formula; symmetry; case; method; result
Mn4Se3S; P-43m; on the lattice of Mg4Se3S; SevenNet-0 (machine-learned potential); bulk modulus 53 GPa
Hf2SiGeO8; I-4m2; -; EV93; calculated Eg (direct) 5.473 eV
Bi2Ag2CuFr3; C2/m, no. 12; -; r2SCAN; cell volume per atom 39.9 Å³ per atom
Pb2CdSn3S6; C2/m; -2% uniaxial strain along [100]; PBEsol; "length of lattice vector a 17.37 Å; unit-cell edge length b 4.098 Å; lattice constant c 8.166 Å; density 6.278 g cm⁻³; avg. NN distance rNN 2.722 Å; shortest center-to-vertex distance in the S coordination polyhedron 2.600 Å"